DFT results

compound; space group; case; method; result
Bi1 Sb1 Sn1 Te4; P2/m; 2D sheet, number of layers: 2; SG4; electron effective mass 0.09 mₑ
Ni6 Ru1 Zn1; P4/mmm; neutral ruthenium on the zinc site (RuZn), calculated in a cell of 32 atoms; r²SCAN; "average outward breathing displacement of the defect's nearest neighbours -0.009 Å; maximum host-atom displacement 0.030 Å"